First-principles data

bare hexagonal La2O3(0001), ordered monolayer of C6H6O (R-OH → RO* + H*, R = phenyl, H* on a surface anion)
functional: r2SCAN+rVV10 on rev-vdW-DF2 geometries
remark: not checked against measurements; a small difference, which magnifies errors; at one density or more, includes a rearrangement of the surface
reaction energy per added molecule (on going from 2.99 to 3.74 per nm², negative if favourable): -2.6 eV
reaction energy per added molecule (on going from 3.74 to 4.99 per nm², negative if favourable): -1.5 eV

bare monoclinic ZrO2(001), ordered monolayer of the amine C18H39N (R-NH2 → RNH2*, R = octadecyl)
functional: r2SCAN+rVV10 on rev-vdW-DF2 geometries
remark: not checked against measurements; the surface may rebuild to a lower form; a small difference, which magnifies errors; at one density or more, includes a rearrangement of the surface
reaction energy per added molecule (on going from 2.48 to 3.73 per nm², negative if favourable): -3.1 eV

bare Ag(111), ordered monolayer of the thiol C12H23F3S (R-SH → RS* + ½ H2, R = 12,12,12-trifluorododecyl)
functional: BEEF-vdW on rev-vdW-DF2 geometries
remark: not checked against measurements; without the metal adatoms that real thiolates bind; a small difference, which magnifies errors
reaction energy per added molecule (on going from 3.47 to 3.97 per nm², negative if favourable): 0.0 eV
reaction energy per added molecule (on going from 3.97 to 4.63 per nm², negative if favourable): -1.3 eV

bare NiAl(110), ordered monolayer of the amine C18H39N (R-NH2 → RNH2*, R = octadecyl)
functional: rev-vdW-DF2
remark: not checked against measurements; a small difference, which magnifies errors
reaction energy per added molecule (on going from 3.46 to 4.33 per nm², negative if favourable): -2.3 eV

bare rutile GeO2(110), ordered monolayer of the phosphonic acid C10H6F17O3P (R-PO(OH)2 → RPO3H* + H*, R = 1H,1H,2H,2H-perfluorodecyl, H* on a surface anion)
functional: optB88-vdW on rev-vdW-DF2 geometries
remark: not checked against measurements; sensitive to the slab's thickness; a small difference, which magnifies errors; at one density or more, protons moved, so the layer isn't quite the equation's product
reaction energy per added molecule (on going from 2.24 to 2.80 per nm², negative if favourable): -4.2 eV

bare Ta(110) surface, ordered monolayer of the amine C12H27N (R-NH2 → RNH2*, R = dodecyl)
functional: optB88-vdW on rev-vdW-DF2 geometries
remark: not checked against measurements; a small difference, which magnifies errors
reaction energy per added molecule (on going from 3.72 to 4.35 per nm², negative if favourable): -1.7 eV
reaction energy per added molecule (on going from 4.35 to 5.21 per nm², negative if favourable): -2.2 eV

bare Nb(110) surface, ordered monolayer of the amine C8H19N (R-NH2 → RNH2*, R = octyl)
functional: optB88-vdW on rev-vdW-DF2 geometries
remark: not checked against measurements; a small difference, which magnifies errors
reaction energy per added molecule (on going from 3.72 to 4.34 per nm², negative if favourable): -1.4 eV
reaction energy per added molecule (on going from 4.34 to 5.21 per nm², negative if favourable): -1.5 eV

bare Ni(111) surface, ordered monolayer of the phosphonic acid C6H7O3P (R-PO(OH)2 → RPO3* + H2, R = phenyl)
functional: BEEF-vdW on rev-vdW-DF2 geometries
remark: not checked against measurements; a small difference, which magnifies errors
reaction energy per added molecule (on going from 3.21 to 3.85 per nm², negative if favourable): -1.2 eV
reaction energy per added molecule (on going from 3.85 to 4.81 per nm², negative if favourable): 0.4 eV

uncovered (110) surface of TiO2 with the rutile structure, ordered monolayer of the alcohol C4H10O (R-OH → RO* + H*, R = butyl, H* on a surface anion)
functional: optB88-vdW on rev-vdW-DF2 geometries
remark: not checked against measurements; sensitive to the slab's thickness; a small difference, which magnifies errors; at one density or more, not every molecule is bonded to the surface; at one density or more, protons moved, so the layer isn't quite the equation's product
reaction energy per added molecule (on going from 3.49 to 5.23 per nm², negative if favourable): -0.6 eV

uncovered (110) surface of SnO2 with the rutile structure, ordered monolayer of the alcohol C18H38O (R-OH → RO* + H*, R = octadecyl, H* on a surface anion)
functional: BEEF-vdW on rev-vdW-DF2 geometries
remark: not checked against measurements; sensitive to the slab's thickness; a small difference, which magnifies errors
reaction energy per added molecule (on going from 2.33 to 3.11 per nm², negative if favourable): -1.7 eV

bare MgO(100) surface, ordered monolayer of the sulfonic acid C18H38O3S (R-SO3H → RSO3* + H*, R = octadecyl, H* on a surface anion)
functional: optB88-vdW on rev-vdW-DF2 geometries
remark: not checked against measurements; a small difference, which magnifies errors
reaction energy per added molecule (on going from 3.25 to 3.79 per nm², negative if favourable): -2.3 eV
reaction energy per added molecule (on going from 3.79 to 4.55 per nm², negative if favourable): -5.9 eV

bare Ir(111) surface, ordered monolayer of the phosphonic acid C8H19O3P (R-PO(OH)2 → RPO3* + H2, R = octyl)
functional: r2SCAN+rVV10 on rev-vdW-DF2 geometries
remark: not checked against measurements; a thicker slab probably binds a little more strongly; a small difference, which magnifies errors
reaction energy per added molecule (on going from 3.93 to 4.49 per nm², negative if favourable): -2.3 eV
reaction energy per added molecule (on going from 4.49 to 5.24 per nm², negative if favourable): -1.5 eV

bare Au(111) surface, ordered monolayer of the amine C6H7N (R-NH2 → RNH2*, R = phenyl)
functional: BEEF-vdW on rev-vdW-DF2 geometries
remark: not checked against measurements; without the herringbone reconstruction; a small difference, which magnifies errors; at one density or more, not every molecule is bonded to the surface
reaction energy per added molecule (on going from 3.43 to 3.92 per nm², negative if favourable): -1.7 eV

bare GaN(10-10), ordered monolayer of the thiol C6HF5S (R-SH → RS* + H*, R = pentafluorophenyl, H* on a surface anion)
functional: optB88-vdW on rev-vdW-DF2 geometries
remark: not checked against measurements; a small difference, which magnifies errors
reaction energy per added molecule (on going from 2.43 to 3.04 per nm², negative if favourable): -3.5 eV
reaction energy per added molecule (on going from 3.04 to 4.06 per nm², negative if favourable): -2.5 eV

bare RuO2(110), ordered monolayer of the sulfonic acid C4H10O3S (R-SO3H → RSO3* + H*, R = butyl, H* on a surface anion)
functional: BEEF-vdW on rev-vdW-DF2 geometries
remark: not checked against measurements; r2SCAN+rVV10's magnetism here may be an artefact; a small difference, which magnifies errors; at one density or more, not every molecule is bonded to the surface; at one density or more, without spin, though the layer may be magnetic
reaction energy per added molecule (on going from 3.40 to 5.10 per nm², negative if favourable): -0.2 eV

alpha-phase Al2O3 with a clean exposed (0001) plane, ordered monolayer of the thiol C7H8S (R-SH → RS* + H*, R = benzyl, H* on a surface anion)
functional: rev-vdW-DF2
remark: not checked against measurements; a small difference, which magnifies errors
reaction energy per added molecule (on going from 2.56 to 3.41 per nm², negative if favourable): -1.2 eV
reaction energy per added molecule (on going from 3.41 to 5.11 per nm², negative if favourable): -1.3 eV

bare Pt(111) surface, ordered monolayer of the phosphonic acid C11H26NO3P (R-PO(OH)2 → RPO3H* + ½ H2, R = 11-aminoundecyl)
functional: r2SCAN+rVV10 on rev-vdW-DF2 geometries
remark: not checked against measurements; a small difference, which magnifies errors; at one density or more, includes a rearrangement of the surface
reaction energy per added molecule (on going from 4.28 to 5.00 per nm², negative if favourable): -2.6 eV

HfO2(001) (monoclinic, clean surface), ordered monolayer of the phosphonic acid C11H23O3P (R-PO(OH)2 → RPO3H* + H*, R = undec-10-enyl, H* on a surface anion)
functional: BEEF-vdW on rev-vdW-DF2 geometries
remark: not checked against measurements; the surface may rebuild to a lower form; a small difference, which magnifies errors; at one density or more, includes a rearrangement of the surface; at one density or more, protons moved, so the layer isn't quite the equation's product
reaction energy per added molecule (on going from 2.53 to 3.79 per nm², negative if favourable): -2.7 eV

bare Cu(100) surface, ordered monolayer of the carboxylic acid C13H10O2 (R-COOH → RCOO* + ½ H2, R = biphenyl-4-yl)
functional: BEEF-vdW on rev-vdW-DF2 geometries
remark: not checked against measurements; a small difference, which magnifies errors
reaction energy per added molecule (on going from 3.94 to 4.51 per nm², negative if favourable): -0.9 eV
reaction energy per added molecule (on going from 4.51 to 5.26 per nm², negative if favourable): 1.6 eV

bare Rh(111) surface, ordered monolayer of the thiol C6H6S (R-SH → RS* + ½ H2, R = phenyl)
functional: optB88-vdW on rev-vdW-DF2 geometries
remark: not checked against measurements; a small difference, which magnifies errors; at one density or more, a ring has leant over, and binds through its carbons
reaction energy per added molecule (on going from 3.22 to 4.02 per nm², negative if favourable): -1.6 eV
reaction energy per added molecule (on going from 4.02 to 4.60 per nm², negative if favourable): -1.8 eV